Computed values

hybrid DFT (HSE06) gives a Si atom (bonded to 3 O at 1.60 to 1.64 Å and 1 Si at 2.42 Å; 1.2 Å from the defect's centre; 1.8 Å into the amorphous SiO2 from the interface) at an O vacancy (charge 0; 0.6 Å into the amorphous SiO2 from the interface) in a stack of SiO2-on-silicon system with (110) substrate orientation (remark: one small model of the interface) a silicon partial atomic charge (IAO scheme, ground state) of 1.48 e.
hybrid DFT (HSE06) gives a Si atom (bonded to 1 F at 1.57 Å and 3 C at 1.83 to 1.88 Å; bonded to the added F; 0.7 Å into the 4H-SiC from the interface) at a Si dangling bond (backed by three C) with added F (charge +2; at the interface) in a stack of SiO2 on 4H-SiC(11-20) (remark: one small model of the interface; includes a wider rearrangement of the stack) a silicon partial atomic charge (IAO scheme, ground state) of 1.37 e.